When GaN (gallium nitride) is calculated with ensemble Monte Carlo (on r2SCAN's valleys corrected by HSE06), the mean velocity of electrons over their first 50 nm at 300 kV/cm is 3.89 10⁷ cm/s and the drift velocity of electrons at 300 kV/cm is 2.48 10⁷ cm/s.
When Ga$_{2}$AlN$_{3}$ in Cmc2$_{1}$, no. 36 (bands: hse06, direction: fastest, kelvin: 300, field: 300, length: 50) is calculated with ensemble Monte Carlo (on r2SCAN's valleys corrected by HSE06), the mean velocity of electrons over their first 50 nm at 300 kV/cm is 3.06 10⁷ cm/s and the electron mobility along the field by Monte Carlo is 1400 cm²/(V s).
We ran ensemble Monte Carlo (on r2SCAN's valleys corrected by HSE06) on Ag$_{2}$InGaO$_{4}$ in C2/m, no. 12 and found that its mean velocity of electrons over their first 50 nm at 300 kV/cm is 3.09 10⁷ cm/s and its drift velocity of electrons at 300 kV/cm is 1.84 10⁷ cm/s.